monoclinic Bi3 S6 Sb1 (P21/m); G0W0 with spin-orbit coupling; calculated band gap 1.30 eV
orthorhombic Lu3 O7 Ta1 (C2221); DD-r²SCANH with spin-orbit coupling; bandgap difference (lowest direct − fundamental, DD-r2SCANH) 0.13 eV
tetragonal B4 Sc1 (P4/mbm); LDA; mean atomic volume 9.0 Å^3/atom
monoclinic In2 Mg1 Se2 Te2 (C2); HSE06+D3; calculated minimum vertical gap between the valence and conduction bands 1.94 eV; calculated E_g^SOC 1.78 eV; theoretical density 5.23 g/cc; E_compound − E_competing phases 54 meV/atom
orthorhombic Ga1 P1 Y2 (Cmcm); r2SCAN; net magnetic moment μ 0.00 μB/atom
tetragonal Ga24 Nb7 Pb1(112) surface (P4/mmm); r2SCAN (remark: perhaps lowered by a distortion); E_surf 0.96 J/m²
MgInF5 (C2/c), (10-2) surface; r2SCAN; energy of adsorption of CO using the density functional chosen for this attempt -0.464 eV
cubic Ga1 La3(110) surface (Pm-3m); r2SCAN; vacuum work function 2.53 eV
cubic As1 N1 Sr3 (Pm-3m); r2SCAN; E_form -1.07 eV per atom
orthorhombic Ir2 La2 Ni1(010) surface (Cmce); RPBE; adsorption energy of CO calculated with the RPBE functional -2.24 eV
Mg4Al6O13 (I-43m); r2SCAN; calculated band gap 4.50 eV
Pd(111) surface; RPBE; hydrogen adsorption energy calculated with the RPBE functional -0.41 eV; adsorption energy of OH calculated with the RPBE functional 0.91 eV; RPBE adsorption energy of H relative to that of OH -1.32 eV
ZrCu4Ag (F-43m), (110) surface; r2SCAN; E_surf 1.90 J/m²
cubic Be1 Ir1(110) surface (Pm-3m); RPBE (remark: on (110), next to Be and Ir); RPBE energy barrier for dissociative chemisorption of N2(g) 1.36 eV; RPBE dissociative adsorption energy of N2 (adjacent fragments) -0.14 eV
Cu(CO)(HSO4) (P21/c); r²SCAN+rVV10; depth of the hole polaron level 2.97 eV; self-trapping energy E_ST of a hole 0.979 eV
tetragonal Ac1 Cl1 O1 (P4/nmm); r²SCAN+rVV10; E_form -3.59 eV per atom